At the r2SCAN+rVV10 level, the ligand transfer O* + COF2 → O-COF* + F*, which hands F to a top In atom (originally bonded to 5 O) on bare bixbyite In2O3(111) (1.78 nm² cell) (remark: the saddle covers only a later part of the step) shows a F-In distance at the transition state (a bond that the reaction forms) of 2.06 Å, a C-O distance at the transition state (a bond that the reaction forms) of 1.33 Å, a C-F distance at the transition state (a bond that the reaction breaks) of 1.89 Å and a lower bound on the transition state's imaginary frequency of 93 cm-1.